formula & space group & case & functional & remark & surface energy per unit area [J/m^2] \\
\hline
CuBSSe(010) surface & Cc, monoclinic & thickness t = 3.6 Å & PET-OMAD-S (machine-learned potential) & - & 0.29 \\
Ba$_{2}$O(100) surface & P4/nmm, tetragonal & thickness t = 12.6 Å & LDA & doubtful: it includes the strain energy of another functional's geometry & 0.34 \\
Sr$_{3}$SSe$_{2}$(11$\bar{2}$0) surface & P$\bar{3}$m1, trigonal & thickness t = 4.3 Å & PBEsol & - & 0.69 \\
alpha-Ga$_{2}$O$_{3}$(0001) surface & R$\bar{3}$c, rhombohedral & thickness t = 4.5 Å & MACE-MPA-0 (machine-learned potential) & - & 1.11 \\
TaLiO$_{3}$(010) surface & Cmcm, orthorhombic & thickness t = 15.1 Å & PBEsol & - & 3.14 \\
Ag$_{6}$Au$_{2}$Sb(010) surface & Immm, orthorhombic & thickness t = 4.3 Å & PBEsol & - & 1.08 \\
Mg4NiAu2 & R-3m & (10-10) surface, 3.9 Å film & r2SCAN & - & 1.12 \\
ZnW$_{4}$Ta$_{5}$(101) surface & P4/mmm, tetragonal & thickness t = 6.3 Å & r2SCAN & - & 3.54 \\
Mg3Ir2PtIn3 & P-62m & (10-10) surface, 6.6 Å film & PBEsol & - & 1.33 \\
AgPdPtB(11$\bar{2}$0) surface & R3m, rhombohedral & thickness t = 9.2 Å & HSE06 & doubtful: it includes the strain energy of another functional's geometry & 1.41 \\
Zn$_{2}$MnN$_{3}$(100) surface & Cmc2$_{1}$, orthorhombic & thickness t = 14.1 Å & PBEsol & not the ground state & 1.12 \\
Al$_{3}$ZnBa(100) surface & I$\bar{4}$m2, tetragonal & thickness t = 8.9 Å & r2SCAN+SOC & doubtful: it includes the strain energy of another functional's geometry & 0.86 \\